{"compound": "Si (001) (2×1 phase, H-capped elsewhere)", "system": "band of the Si-H stretch of SiH bonded to Ge and two Si (one mode per cell) at the reacting site after the step Si2H6(g) → Si2H5* + H* (at the two atoms of one dimer (bare Si and bare Ge)), A_cell = 2.4 nm²", "method": "r2SCAN+rVV10", "remark": "the product may have lower forms", "band position (harmonic approximation) [cm⁻¹]": 2156, "Morse-estimated fundamental ν01 [cm⁻¹]": 2076, "harmonic vibrational frequency upon H-to-D isotopic substitution [cm⁻¹]": 1551}
{"compound": "α-cristobalite SiO2(101) with 4.9 single silanols per nm²", "system": "band of the Si-O stretch of O bonded to Hf and Si (mixed with the Hf-O stretch of O bonded to Hf and Si; one mode per cell) at the reacting site before the step Hf-O-H* + SiH3(NiPr2) → Hf-O-SiH3* + HNiPr2 (earlier: HfCl4 binds at O-H and loses Cl as HCl, then H2O replaces the grafted group's Cl with OH, releasing HCl (three times)), 1.6 nm² cell", "method": "rev-vdW-DF2", "remark": "such values missed their lab check in r2SCAN+rVV10", "band position (harmonic approximation) [cm⁻¹]": 1019}